First-principles data

[HSE06 hybrid DFT] Si (silicon), Au at an interstitial site, charge 0, spin 1/2, about Td symmetry, nucleus: Si with 4 Si at 2.36 Å, 4.7 Å from the atom with the most spin, mean of 4 alike (remark: this charge is never the stable one; probably depends on the cell's size; the isotropic part lacks core polarization): ²⁹Si HFC Axx (principal value of smallest magnitude) = -20.0 MHz, intermediate-magnitude principal value of the ²⁹Si hyperfine tensor = -20.0 MHz, largest-magnitude principal value of the ²⁹Si hyperfine tensor = -20.9 MHz